| Compound | Case | Method | Remark | Participation of the named motion in the band [%] |
|---|---|---|---|---|
| low-cristobalite SiO2(101) (single-silanol coverage: 4.9 nm⁻²) | band of the bend of NH bonded to Hf and N (mixed with the rock of CH3 bonded to N; the higher in wavenumber of 2 such; one mode per cell) at the reacting site after the step O-HfCl3* + Me2NNH2 → O-HfCl2(NHNMe2)* + HCl (earlier: HfCl4 binds at O-H and loses Cl as HCl), A_cell = 1.6 nm² | r²SCAN+rVV10 | the product may have lower forms | 61 |